Simulation summary

r²SCAN gives Pb substituting for Ge in InGeO3 [P-31m] (1 in 6) an energy of substitution of 2.23 eV.
HSE06 gives Pt incorporated on the Ir sublattice (Pt$_{\mathrm{Ir}}$) in SrIr$_2$Zn [No. 166] (1-in-16 replacement) (remark: doubtful: it includes the strain energy of another functional's geometry) an energy of substitution of -0.97 eV.
MACE-MPA-0 (machine-learned potential) gives La$_2$FeAlC [No. 123] a bulk modulus K of 72 GPa.
r2SCAN+D4 predicts that the (010) surface of CsK2Br3 [Immm] (6.9 Å film) has an electron affinity χ of 0.95 eV.
r²SCAN gives Zr$_6$C$_2$N (101) [No. 136] (film 9.5 angstroms in thickness) a DOS within ~0.2 eV of E$_F$ of 0.678 states/eV per atom.
r²SCAN gives a (110) slab of Co$_2$AlSi (thickness t ≈ 8 Å (ordered-cell indices), Ga substitution at the outermost Al sites) a DOS within ~0.2 eV of E$_F$ of 0.354 states/eV per atom, a spin polarization ratio near the Fermi energy of 31.54 % and a maximum local spin moment of 1.046 μ_B.
r²SCAN gives V$_3$PtN (100) [No. 12] (film 13.2 angstroms in thickness) a workfunction of 4.91 eV.
PBEsol predicts that W substituting for Zr in MgSc2Zr [P4/mmm] (1 in 8) has a DOS within ~0.4 eV of E$_F$ of 1.077 states/eV per atom.
r²SCAN gives a neutral Tl vacancy in ThTl2F6 [P-62m] (27-atom cell) an average displacement of first-nearest-neighbor atoms away from the defect site of 0.155 Å and a largest host-atom relaxation distance of 0.401 Å.
LDA predicts that a nanosheet of In$_2$Te$_3$ [No. 1] (1 monolayer) has a calculated bandgap energy of 0.64 eV. As measured, bulk In2Te3 (sphalerite, high-temperature, F-43m) has a band gap of 1.0 eV (298 K, approximate).
GW (G0W0@r2SCAN) predicts that Ti substituting for Sc in K3ScCl6 [R-3] (1 in 4) has a calculated energy of the lowest unoccupied state relative to the highest occupied state of 3.305 eV.
r²SCAN gives the (100) surface of Y4SiGeS2 [I-4m2] (5.6 Å film) a workfunction of 3.54 eV.
r²SCAN predicts that a neutral Ti-on-Rh antisite (site 1 of 2) in Ti2FeRh2CuAl2 [P-4m2] (32-atom cell) has an average displacement of first-nearest-neighbor atoms away from the defect site of 0.027 Å and a largest host-atom relaxation distance of 0.081 Å.
SevenNet-0+D3(BJ) (machine-learned potential) gives a neutral Sc-on-Y antisite in YSc2Al3N6 [P-3m1] (48-atom cell, from the pure elements) an energy of formation of -1.22 eV.
r²SCAN predicts that InRhO$_3$ perovskite (100) (film 10.8 angstroms in thickness) has an IP of 5.30 eV.
DD-r2SCANH gives HfSnO$_4$ [No. 119] a calculated largest energy gap near the Fermi level of 5.940 eV and a calculated energy of the lowest unoccupied state relative to the highest occupied state of 5.940 eV.